{"compound": "WP₂(110) surface", "space_group": "#12", "system": "8.7 Å thin film", "method": "GGA-PBEsol", "work function [eV]": 5.0}
{"compound": "Ba₃Ge₄(100) surface", "space_group": "#71", "system": "10.6 Å thin film", "method": "HSE", "work function [eV]": 2.5}
{"compound": "InNiCoHf(110) surface", "space_group": "#216", "system": "6.6 Å thin film", "method": "HSEsol", "remark": "doubtful", "work function [eV]": 4.3}
{"compound": "AlGa₂Ru₃(010) surface", "space_group": "#65", "system": "19.0 Å thin film", "method": "DFT-LDA", "work function [eV]": 5.0}
{"compound": "Al₄Cr", "system": "film, in (101) orientation,, approximately 12 Å in thickness, {215}-oriented with respect to the parent tetragonal axes", "method": "GGA-PBEsol", "work function [eV]": 4.3}
{"compound": "Sc5S6", "space_group": "C2/m", "system": "(010) surface, 16.3 Å film", "method": "vdW-DF3-opt2", "work function [eV]": 3.7}
{"compound": "Zn₂Pd₂Zr", "system": "film, in (100) orientation,, thickness t ≈ 11 Å (ordered-cell indices), Pt substitution at the outermost Pd sites", "method": "HSE", "work function [eV]": 4.5}
{"compound": "Ta2W3S8Se2", "space_group": "Cm", "system": "sheet, 2 layers", "method": "DFT-LDA", "work function [eV]": 5.7}
{"compound": "W₆NbTa₅(001) surface", "space_group": "#71", "system": "13.6 Å thin film", "method": "GGA-PBEsol", "work function [eV]": 4.8}
{"compound": "MoRuGe", "space_group": "P-6m2", "system": "(11-20) surface, 8.4 Å film", "method": "HSE", "work function [eV]": 4.5}
{"compound": "Al₅ZnCo₄(110) surface", "space_group": "#123", "system": "8.0 Å thin film", "method": "BEEF-vdW", "work function [eV]": 4.9}
{"compound": "InZnY₂", "system": "film, in (110) orientation,, roughly 10 Å in thickness, outermost In sites occupied by Sn", "method": "HSE", "work function [eV]": 3.7}